Simulation summary

| Crystal | Space group | System | Functional | Result |
|---|---|---|---|---|
| PbGaAu4 | R3 | - | revPBE+D3(BJ) | calculated band-gap energy 0.00 eV |
| CdMgPI | P3m1 | (0001) biaxial strain, ε = -1% | LDA | E_strained − E_unstrained 2.169 meV atom⁻¹; mean biaxial stress (tension positive) -1.159 GPa |